First-principles data

Bi at the Σ17 (530)[001] symmetric tilt grain boundary in bcc Mo (substituting for Mo 1.9 Å from the boundary plane, one solute atom per 0.87 nm²) was studied in r²SCAN (remark: this method missed its lab check), where its segregation energy ΔE<sub>seg</sub> from a bulk Mo substitutional site (negative if bound) equals -1.31 eV.